Task: estimate the LDA result for Mo2O12TeW (Imm2, #44).
Answer: ΔHf -2.0 eV atom⁻¹

Task: estimate the PBEsol result for GeN2Zn (P3m1, #156).
Answer: ΔHf -0.1 eV atom⁻¹

Task: estimate the PW91 result for LiO8Ta3 (Pmmn, #59) (remark: doubtful: it includes the strain energy of another functional's geometry).
Answer: ΔHf -2.8 eV atom⁻¹

Q: What does PBEsol give for SiSn (F-43m)?
A: The ΔHf is 0.1 eV atom⁻¹.

Q: What does PET-OMat-S (machine-learned potential) give for CoAlNi2 (R3m)?
A: The ΔHf is -0.1 eV atom⁻¹.

Task: estimate the PBE result for FeHg4Ni (P6_222, #180).
Answer: ΔHf 0.3 eV atom⁻¹

Q: What does LDA give for ReS3SeTi (P3m1, #156) (remark: doubtful: it includes the strain energy of another functional's geometry)?
A: The ΔHf is -0.8 eV atom⁻¹.

Q: What does PET-OMat-S (machine-learned potential) give for Al4CuPt3 (R3, #146)?
A: The ΔHf is -0.9 eV atom⁻¹.